DFT results

Ta₂Pd₉Au (P4/mmm, #123), neutral palladium vacancy defect (site 4 of 4), pure-element reservoirs, 24-atom supercell
functional: GGA-PBEsol
defect formation energy: 2.13 eV

Pb₄Sn₂Se₅Te (P3m1, #156), neutral lead vacancy defect (site 2 of 4), pure-element reservoirs, 36-atom supercell
functional: HSE
remark: doubtful: it includes the strain energy of another functional's geometry
defect formation energy: 1.85 eV

Ni₆In₂N (P4/mmm, #123), neutral hydrogen interstitial, pure-element reservoirs, 36-atom supercell
functional: PET-MAD-S 1.6 (machine-learned potential)
defect formation energy: -0.31 eV

La₂IrPt₃Ga₄ (P4̄m2, #115), neutral interstitial gallium, pure-element reservoirs, 30-atom supercell
functional: BEEF-vdW
remark: doubtful: it includes the strain energy of another functional's geometry
defect formation energy: 2.11 eV

Mg₂Zn₃S₄Te (Cm, #8), neutral magnesium vacancy defect (3-fold site), pure-element reservoirs, 30-atom supercell
functional: MACE-MPA-0+D3(BJ) (machine-learned potential)
defect formation energy: 3.94 eV

InGeBr₃ (P1̄, #2), neutral germanium vacancy defect, pure-element reservoirs, 30-atom supercell
functional: HSE
remark: doubtful: it includes the strain energy of another functional's geometry
defect formation energy: -0.63 eV

Mg2Pt3Ga2 (R-3m), neutral C interstitial, 28-atom cell, from the pure elements
functional: GGA-PBEsol
defect formation energy: 3.62 eV

W₄Ni₉ (R3̄m, #166), neutral tungsten vacancy defect (16-fold site), supercell size: 52 atoms, chemical potential limit: Ni-rich
functional: r²SCAN
defect formation energy: 3.33 eV

Ba₅Sn₂Bi (I4/mcm, #140), neutral bismuth vacancy defect, pure-element reservoirs, 32-atom supercell
functional: r2SCAN+SOC
remark: doubtful: it includes the strain energy of another functional's geometry
defect formation energy: 3.50 eV

BaSb (P6̄2m, #189), neutral antimony vacancy defect (site 1 of 2), supercell size: 36 atoms, chemical potential limit: Ba-rich
functional: HSE
remark: doubtful: it includes the strain energy of another functional's geometry
defect formation energy: -0.57 eV

CsNbP2O8 (C2/m), neutral Cu interstitial, 36-atom cell, from the pure elements
functional: PET-OMat-S (machine-learned potential)
defect formation energy: 1.08 eV

Ca₂AgAl₇ (P4mm, #99), neutral calcium-on-aluminum antisite (site 1 of 5), pure-element reservoirs, 40-atom supercell
functional: SevenNet-l3i5 (machine-learned potential)
defect formation energy: 1.48 eV

Sc₂VPt₉ (P4/mmm, #123), neutral platinum-on-scandium antisite, pure-element reservoirs, 24-atom supercell
functional: r²SCAN
remark: doubtful: it includes the strain energy of another functional's geometry
defect formation energy: 4.61 eV

Li₃TaO₄ (C2/m, #12), neutral oxygen vacancy defect (next to 5 Li and 1 Ta), pure-element reservoirs, 48-atom supercell
functional: GGA-PBEsol
remark: doubtful
defect formation energy: 5.73 eV

Heusler NbCo2Al (Fm-3m), neutral Co-on-Nb antisite, 32-atom cell, from the pure elements
functional: HSE
remark: doubtful: it includes the strain energy of another functional's geometry
defect formation energy: 1.31 eV

Au₄In₃Sn₃Sb₂ (Cm, #8), neutral gold vacancy defect (next to 5 In and 3 Sb), pure-element reservoirs, 36-atom supercell
functional: GGA-PBEsol
defect formation energy: 0.94 eV

YNbAsO (P4/nmm, #129), neutral yttrium-on-niobium antisite, pure-element reservoirs, 32-atom supercell
functional: r²SCAN
remark: doubtful
defect formation energy: 0.66 eV

In₂PAs (P3m1, #156), neutral indium vacancy defect, pure-element reservoirs, 36-atom supercell
functional: WC
remark: doubtful: it includes the strain energy of another functional's geometry
defect formation energy: 1.47 eV

Sr₄Ca₃Au₂ (C2/m, #12), neutral strontium vacancy defect (15-fold site), pure-element reservoirs, 27-atom supercell
functional: r²SCAN
defect formation energy: 1.18 eV

Hf2Pt2InSb (Fdd2), neutral Li interstitial, 24-atom cell, from the pure elements
functional: rSCAN
remark: doubtful: it includes the strain energy of another functional's geometry
defect formation energy: 0.66 eV

anti-Th3P4-type Yb₄As₃, neutral arsenic vacancy defect, supercell size: 28 atoms, chemical potential limit: As-rich
functional: GGA-PBEsol
defect formation energy: 1.10 eV

Y₃Zn₂Si₄ (C2/m, #12), neutral interstitial yttrium, pure-element reservoirs, 27-atom supercell
functional: vdW-DF
remark: doubtful: it includes the strain energy of another functional's geometry
defect formation energy: 4.51 eV

Ba₂Ir₃AgSn₄ (P4̄m2, #115), neutral barium vacancy defect, pure-element reservoirs, 30-atom supercell
functional: r²SCAN
defect formation energy: 3.68 eV

TaNbWMo (Cmm2), neutral Nb vacancy, 36-atom cell, from the pure elements
functional: HSE
remark: doubtful: it includes the strain energy of another functional's geometry
defect formation energy: 4.04 eV